First-principles data

gaseous MnCl(CO)5, name: pentacarbonylchloromanganese by ωB97M-V//ωB97X-D3(BJ) => manganese 3d content of the orbital vacated by vertical electron removal 70 %, chlorine 3p content of the orbital vacated by vertical electron removal 15 %, oxygen 2p content of the orbital vacated by vertical electron removal 9 %, carbon 2p content of the orbital vacated by vertical electron removal 6 %, root-mean-square radius of the orbital emptied on vertical ionisation 1.6 angstrom